Computed values

PET-OMat-S (machine-learned potential) run on As4 Ba4 In1 Tl3 (Cm) (remark: without LO-TO splitting) finished: highest-frequency Γ mode without LO–TO splitting = 156 1/cm
PBEsol run on ordered W₂.₅Mo₀.₅Si (P4̄m2) (remark: without LO-TO splitting) finished: highest-frequency Γ mode without LO–TO splitting = 334 1/cm
r²SCAN run on Ir2 Pt1 Ti3 (P4/mmm), (001) biaxial strain, ε = -2.4% (remark: without LO-TO splitting) finished: highest-frequency Γ mode without LO–TO splitting = 303 1/cm
r²SCAN run on Ba1 Co2 N2 Pd2 Sr3 (Fmmm), (010) biaxial strain, ε = +0.5% (remark: without LO-TO splitting) finished: highest-frequency Γ mode without LO–TO splitting = 813 1/cm